DFT (r2SCAN) run on Si dangling bond (backed by two O and one Si) with added H near the interface of SiO2 on Si(111), 1.4 Å deep in a-SiO2, measured from interface 1 (remark: one site in one model; a lower structure may be missing; the same calculation in HSE06 missed its lab check) finished: hydrogen binding energy at εF = ε_VBM(Si), taking interstitial H at a depth of 9.0 Å in Si as the reference (positive when binding is favourable) = 2.23 eV, binding energy relative to interstitial H at a depth of 9.0 Å in the Si (positive if bound) with the Fermi level at Si midgap = 2.93 eV, Eb (relative to H_i at 9.0 Å depth in Si, EF = EC of Si, positive if bound) = 2.96 eV